{"compound": "Ti6CN5", "space_group": "C2/m", "method": "PET-MAD-S 1.6 (machine-learned potential)", "K_0 [GPa]": 250}
{"compound": "Hg2SeTe", "space_group": "P3m1", "system": "(11-20) surface, 6.9 Å film", "method": "PET-OMat-S (machine-learned potential)", "remark": "doubtful: the cell's symmetry or starting geometry may have kept it from a lower structure", "E_surf [J/m²]": 0.08}
{"compound": "ZrTiN2 (zirconium titanium nitride)", "space_group": "P4/mmm", "method": "DFT-PBE", "lattice parameter a [angstrom]": 3.151, "lattice constant c [angstrom]": 4.438}
{"compound": "CdO", "space_group": "Fm-3m", "system": "(001) surface, 14.1 Å film", "method": "DFT-r2SCAN", "electron affinity (EA) [eV]": 4.74}
{"compound": "Th2SbN2", "space_group": "I4/mmm", "system": "bismuth substitutional on antimony, 1-in-5 doping, with -2% equibiaxial strain parallel to (001)", "method": "DFT-PBEsol", "lattice parameter a [angstrom]": 3.930, "lattice constant c [angstrom]": 13.94, "⟨d⟩ from the doped site to its 20 NNs [angstrom]": 3.821, "volume change per atom [%]": 0.461}
{"compound": "SnCSi6", "space_group": "P-42m", "system": "Sb substituting for Si (next to 1 C), 1 in 24", "method": "DFT (LDA)", "lattice parameter a [angstrom]": 5.320, "lattice constant c [angstrom]": 5.241, "mean distance between the dopant and the closest atom [angstrom]": 2.366, "volume change per atom [%]": 2.242}
{"compound": "Ti2NbCN2", "space_group": "P3m1", "method": "DFT-PBE", "lattice parameter a [angstrom]": 3.064, "lattice constant c [angstrom]": 7.519}
{"compound": "Ge2SSe", "space_group": "Pmc21", "system": "two-dimensional crystal, number of layers: 2", "method": "DFT (LDA)", "reciprocal of the direction-averaged inverse hole effective mass [mₑ]": 0.439}